Simulation summary

## IBr (Cmcm)
HSE06 results
calculated E_g^dir: 2.28 eV

## cubic cesium metatantalate (Fd-3m, cubic)
r2SCAN results
frequency of the highest optical mode at q = 0 neglecting LO–TO splitting: 826 cm-1
dS/dΩ of the strongest Raman line within 120–400 cm⁻¹: 78.9 10⁻⁹ per cm and steradian
total Raman efficiency S_tot in the 120–400 cm⁻¹ window without LO lines: 154.5 10⁻⁹ per cm and steradian
peak area of the strongest Raman mode in the 120–400 cm⁻¹ region normalized to the area of the entire spectrum: 29 %

## triclinic Ca4K2O16Si4U (P-1, triclinic)
r2SCAN results
clamped-ion dielectric permittivity ε(∞): 2.85
lowest optical phonon frequency: 50 cm-1
frequency of the highest optical mode at the Γ point (LO–TO splitting included): 1099 cm-1
Pekar factor 1/ε_∞ − 1/ε_0: 0.236

## half-Heusler AuLiSb
isotropic Eliashberg theory in PBEsol results
superconducting transition temperature from isotropic Eliashberg theory: 0.3 K